First-principles data

Ru3CrLa2P4 (space group P-4m2); WC; density of states within about 0.2 eV of the Fermi level 0.682 states/eV per atom; spin polarisation near the Fermi level -9.50 %; largest spin moment on one atom 2.205 μB
MgHg4S5 (space group P3m1), -1% uniaxial strain along [1-100]; hybrid DFT (HSE06); calculated smallest direct gap 0.729 eV
Pt2CoMgB (space group P4/mmm), lattice fixed to that of MgCoNi2B; PET-OMat-S (machine-learned potential); shear modulus (Hill average) 135.9 GPa; Young's modulus (Hill average) 364.3 GPa; elastic constant C11 821.1 GPa; elastic constant C12 278.2 GPa; elastic constant C13 219.0 GPa; elastic constant C33 478.6 GPa
SrHOCl (space group P6_3mc), (11-20) plane strained biaxially by +1.5%; DFT-PBEsol (remark: doubtful); hole mass (harmonic mean over directions) 1.886 m_e
Pb3SiO (space group Pm-3m); DFT (r2SCAN); volume 24 Å³ per atom
Sr6N2BiP (space group Fm-3m); DFT (r2SCAN); hole mass (harmonic mean over directions) 0.267 m_e
IrCr5 (space group P4/mmm), (001) plane strained biaxially by +1.5%; OFR2 (remark: doubtful); net magnetic moment 0.4 μB per atom
EuHCl (space group P4/nmm); WC; largest spin moment on one atom 6.826 μB
BaScTi2O6 (space group P4/mmm); DFT (r2SCAN); volume 12 Å³ per atom
Mn3Fe3PdNi (space group Cmcm); DFT-PBEsol; volume 12 Å³ per atom
TaNbV2Cr2 (space group Imm2); LAK; calculated band gap 0.0 eV
In2TlRbICl3 (space group Pm); hybrid DFT (HSE06); calculated smallest direct gap 2.760 eV
NaLiTa2O6 (space group R3), R3 order with 46% unlike pairs; DFT-PBEsol (remark: doubtful: two programs disagree under PBEsol); energy relative to the R3 order with 100% unlike pairs 23.95 meV/atom
C10H10Cl6IN2P (space group C2/m); SOGGA (remark: doubtful: it includes the strain energy of another functional's geometry); formation energy -0.2 eV per atom
PtRhFeV (space group Pmmm); DFT (LDA) (remark: doubtful); density of states within about 0.2 eV of the Fermi level 0.821 states/eV per atom; mean Fermi velocity 2.994 10⁵ m/s; spin polarisation near the Fermi level -28.00 %; largest spin moment on one atom 1.974 μB; magnetocrystalline anisotropy (positive for an easy axis) -0.705 meV/atom; magnetocrystalline anisotropy per volume (positive for an easy axis) -8.890 MJ/m³
CrSi (space group P213), +1.5% biaxial strain in the (111) plane; PET-OMAD-S (machine-learned potential); energy relative to the unstrained cell 6.326 meV/atom; mean in-plane stress, positive in tension 5.643 GPa
Ni2CaGeSi (space group P4/nmm); MACE-MPA-0 (machine-learned potential); volume 16 Å³ per atom
Li4Au (space group I4/m); SevenNet-l3i5 (machine-learned potential); bulk modulus 26 GPa
Pb2AuNi9 (space group P4/mmm); DFT (r2SCAN); formation energy 0.2 eV per atom
Zn2HgCdS4 (space group Ama2); DFT-PBEsol; hole mass (harmonic mean over directions) 0.271 m_e; energy relative to the I-4 order 13.39 meV/atom
Al2AgCuTe4 (space group P1), (001) plane strained biaxially by +2%; DFT-PBEsol; volume 29 Å³ per atom
FeOBr (space group P2/c); r²SCAN+rVV10; volume 18 Å³ per atom
AgSbTe2 (space group Cmmm); DFT (LDA); density of states within about 0.2 eV of the Fermi level 0.421 states/eV per atom; mean Fermi velocity 8.013 10⁵ m/s
body-centered cubic Ta; vdW-DF2; density of states within about 0.2 eV of the Fermi level 1.476 states/eV per atom; mean Fermi velocity 5.535 10⁵ m/s